Task: estimate the PBEsol result for Co2PtPd in P4/mmm (+1% uniaxial strain along [001]).
Answer: lattice parameter a 2.637 Å, unit cell dimension c 14.78 Å, mass density 13.55 g/cm^3, nearest-neighbor distance averaged over all atoms 2.621 Å, d$_{min}$(Co–first shell) 2.618 Å and longest Co–neighbour distance in the first coordination sphere 2.637 Å

Q: What does PBEsol give for triclinic Rb$_{4}$SiO$_{4}$ in P$\bar{1}$ ([100] axis strained uniaxially by -2%)?
A: The atomic volume is 19.7 Å^3/atom.